{"compound": "interstitial Ge in amorphous Ti₃₇Al₂₇C₃₆", "system": "relaxed from the largest voids, mean over sites", "method": "r2SCAN", "remark": "a learned potential made the glass", "m_Ge at the local minimum [μB]": 0.0, "minimum interatomic distance to Ge at its resting site [Å]": 2.33}